* orthorhombic K$_2$Na(O$_2$)$_2$ (Ibam, #72): r2SCAN meta-GGA formation energy -1.1 eV/atom
* orthorhombic CoP$_3$O$_9$ (P2$_1$2$_1$2$_1$, #19): r²SCAN+U formation energy -2.1 eV/atom
* hexagonal Rb$_5$Pu$_3$O$_{12}$ (P$\bar{6}$2m, #189): r2SCAN meta-GGA formation energy -2.4 eV/atom
* monoclinic Rb$_3$NdAc$_2$O$_6$ (C2/m, #12): r2SCAN meta-GGA formation energy -2.8 eV/atom
* tetragonal Ca$_2$CoRu$_3$Si$_4$ (P$\bar{4}$m2, #115): r2SCAN meta-GGA formation energy -0.7 eV/atom
* orthorhombic LiUHfS$_4$ (Imma, #74): r2SCAN meta-GGA formation energy -1.8 eV/atom
* tetragonal LaCu$_4$ (I$\bar{4}$m2, #119): r2SCAN meta-GGA formation energy -0.1 eV/atom
* monoclinic LaMg$_3$Sn$_2$ (C2/m, #12): r2SCAN meta-GGA formation energy -0.4 eV/atom
* monoclinic Ac$_2$OsO$_6$ (P2$_1$/c, #14): r2SCAN meta-GGA formation energy -2.6 eV/atom
* TaRuIrZn (F-43m): r2SCAN meta-GGA formation energy -0.6 eV/atom
* tetragonal Ta$_5$Fe$_4$Ru (P4/mmm, #123): r2SCAN meta-GGA formation energy -0.1 eV/atom
* triclinic C$_6$H$_{12}$N$_2$O$_8$S$_2$ (P$\bar{1}$, #2): r²SCAN+rVV10 formation energy -0.7 eV/atom
* monoclinic CuBr$_2$·4H$_2$O (P2$_1$/c, #14): r²SCAN+rVV10 formation energy -0.9 eV/atom [expt.: CuBr2(H2O)4 (phase not stated): formation enthalpy = -0.9155 eV/atom]
* CrMn4Co10Ga5 (R-3m): r2SCAN meta-GGA formation energy -0.2 eV/atom
* tetragonal ScMgRh$_4$Al$_2$ (P4/mmm, #123): r2SCAN meta-GGA formation energy -1.0 eV/atom
* tetragonal ordered Mg$_{0.625}$Zn$_{0.375}$ (I4/mcm, #140): r2SCAN meta-GGA formation energy 0.0 eV/atom